Within linear response in PBEsol, Sn3PtBa [I4mm] is found to have an electron-phonon mass enhancement parameter λ of 0.32.

Within linear response in PBEsol, BaRhSi [P4/nmm] is found to have an electron-phonon mass enhancement parameter λ of 0.31.

Within linear response in PBEsol, AuRhCsAs [P4/nmm] is found to have an electron-phonon mass enhancement parameter λ of 0.22.

PtPdLa2Ge6 [P4mm] was studied in linear response in PBEsol, where its electron-phonon mass enhancement parameter λ equals 0.32.

Ca2Ru3CuGe4 [P-4m2] was studied in linear response in PBEsol, where its electron-phonon mass enhancement parameter λ equals 0.39.